r²SCAN run on Pr2ThS5 in Pnma (remark: 4f moments left out) finished: net spin moment = 0.00 μB per atom